DFT results

At the Boltzmann equation in PET-OMAD, on a structure that the potential relaxed and DFT didn't level, rhombohedral GaRhF6 (gallium rhodium fluoride) (R-3) (temperature: 300) shows a mean lattice thermal conductivity at 300 K by the Boltzmann equation in a learned potential of 13.93 W/(m K), a lattice thermal conductivity in its best direction at 300 K by the Boltzmann equation in a learned potential of 17.31 W/(m K), a lattice thermal conductivity in its worst direction at 300 K by the Boltzmann equation in a learned potential of 12.24 W/(m K), a ratio of the best direction's lattice thermal conductivity to the worst's at 300 K by the Boltzmann equation in a learned potential of 1.41, a mean lattice thermal conductivity with one isotope of each element at 300 K by the Boltzmann equation in a learned potential of 13.95 W/(m K) and a mean width of the phonons, as a share of their frequency, at 300 K by the Boltzmann equation in a learned potential of 2.20 %.
When AgInTe2 (I-42d) is measured, the thermal conductivity is 0.015 W/(cm K) (chalcopyrite). At the Boltzmann equation in PET-MAD, on a structure that the potential relaxed and DFT didn't level, AgInTe2 (I-42d) (temperature: 300) shows a mean lattice thermal conductivity at 300 K by the Boltzmann equation in a learned potential of 1.79 W/(m K), a lattice thermal conductivity in its best direction at 300 K by the Boltzmann equation in a learned potential of 1.82 W/(m K), a lattice thermal conductivity in its worst direction at 300 K by the Boltzmann equation in a learned potential of 1.77 W/(m K), a ratio of the best direction's lattice thermal conductivity to the worst's at 300 K by the Boltzmann equation in a learned potential of 1.03, a mean lattice thermal conductivity with one isotope of each element at 300 K by the Boltzmann equation in a learned potential of 1.79 W/(m K) and a mean width of the phonons, as a share of their frequency, at 300 K by the Boltzmann equation in a learned potential of 5.68 %.